Cd₂ZnS₃ [I4̄m2], (100) slab, 8.1 Å thick film by PBE+D3(BJ) (remark: doubtful: it includes the strain energy of another functional's geometry) → specific surface energy 0.6 J/m^2
C49 ZrSi₂, (110) slab, 7.1 Å thick film by DFT-PBEsol → work function φ 3.2 eV; vs experimental value: ZrSi2 (Cmcm): work function = 3.95 eV
KNdO₂ [R3̄m], (112̄0) slab, 5.4 Å thick film by MACE-MPA-0 (machine-learned potential) → specific surface energy 1.0 J/m^2
pyrite-type PdAs₂, Sn_As defect, 1 of 16 replaced by DFT-r2SCAN → average DOS within approximately ±0.4 eV of the Fermi level 0.280 states/eV per atom
antifluorite Mg₂Sn, (111) slab, 15.6 Å thick film by DFT-PBEsol → CBM depth below vacuum 3.2 eV
CdMnSeTe [R3m], (11-20) surface, 8.7 Å film by DFT-PBE (remark: not the ground state) → net magnetization 1.2 μ_B/atom
lonsdaleite (C) [P6₃/mmc], (101̄1) slab, hydrogen-terminated film, 6.8 Å thick by PBE0@PBE → IP 4.5 eV
HfSnS₂Se₂ [P3m1], Te_Se defect (next to 3 Sn), 1 of 8 replaced by DFT (LDA) → theoretical widest band gap in the vicinity of the Fermi level 0.297 eV, theoretical electronic gap between occupied and empty levels 0.297 eV